Simulation summary

We ran r²SCAN+rVV10 on the reaction Cu(hfac)2 → C10HCuF12O4* + H* (by C-H scission; Cu(hfac)2 = bis(hexafluoroacetylacetonato)copper) on clean (0001) facet of Ru (1.57 nm² cell) (remark: not checked against measurements) and found that its adsorbed-product state energy with respect to the isolated reactants is -5.33 eV.